Calculated properties

With r²SCAN+rVV10, we obtain for one N atom on free-standing monolayer h-BN with a four-atom hole (one N and its three neighbours) whose 6 rim atoms each carry one H (remark: not checked against measurements) a further energy gain over its best ordinary site (at a site where it displaces an atom of the sheet, at coarser settings) of 0.89 eV.